Simulation summary

## GeSiO4 (No. 65), (100) surface plane, 12.1 Å thin film
PBE+D3(BJ) results
CBM depth below vacuum: 5.30 eV